Computed values

r2SCAN run on Mg₂SnZr (P4/mmm) (remark: the magnetic order is undecided) finished: net magnetic moment μ = 0.00 μB per atom
r2SCAN run on antifluorite CMg₂ finished: net magnetic moment μ = 0.00 μB per atom
r²SCAN+rVV10 run on AsInSr (Pnma) finished: net magnetic moment μ = 0.00 μB per atom
PBEsol run on C40 Ge₂Ta finished: net magnetic moment μ = 0.00 μB per atom
r²SCAN0 run on Al₂Ge₂O₇ (C2/c) finished: net magnetic moment μ = 0.00 μB per atom
r²SCAN+rVV10 run on Ga₂PbTe₄ (Cccm) finished: net magnetic moment μ = 0.00 μB per atom
r2SCAN run on AlBr₃La₃ (Pm3̄m) finished: net magnetic moment μ = 0.00 μB per atom
r2SCAN run on Hf2Te (C2/m) finished: net magnetic moment μ = 0.00 μB per atom
r2SCAN run on Br₂Cu₃Se (Imm2) finished: net magnetic moment μ = 0.00 μB per atom
r²SCAN+rVV10 run on CdZn4Te5 (I-4) finished: net magnetic moment μ = 0.00 μB per atom
B3LYP run on LiSrN (P42/mmc) finished: net magnetic moment μ = 0.00 μB per atom
r2SCAN run on Ba₃LiO₂₁Ta₃Ti₅ (Cmc2₁) finished: net magnetic moment μ = 0.00 μB per atom
PBE0 run on BaS (Pm3̄m) finished: net magnetic moment μ = 0.00 μB per atom
r2SCAN run on AlC₂TaTi₂ (P6₃/mmc) finished: net magnetic moment μ = 0.00 μB per atom
r2SCAN run on Ge₄O₉Sn (C2) finished: net magnetic moment μ = 0.00 μB per atom
HSE06 run on Cu₂In₂S₅Zn (Cm) finished: net magnetic moment μ = 0.00 μB per atom
r²SCANh run on ordered Ba₀.₂Sr₀.₈O (C2/m) finished: net magnetic moment μ = 0.00 μB per atom
vdW-DF3-opt2 run on 1T-S₂W finished: net magnetic moment μ = 0.00 μB per atom
HSE06 run on Ag₂Ga₂S₃Se (C2) finished: net magnetic moment μ = 0.00 μB per atom
r²SCAN+rVV10 run on LiBa4Bi3O11 (Amm2) finished: net magnetic moment μ = 0.00 μB per atom
r2SCAN run on cubic BaO₃Ti (Pm3̄m) finished: net magnetic moment μ = 0.00 μB per atom
r2SCAN run on Cd₂HPd₆ (Fm3̄m) finished: net magnetic moment μ = 0.00 μB per atom
r²SCAN+rVV10 run on RhTe (P6₃/mmc) finished: net magnetic moment μ = 0.00 μB per atom
r²SCAN+rVV10 run on GeSc₂Se₄ (C2/m) finished: net magnetic moment μ = 0.00 μB per atom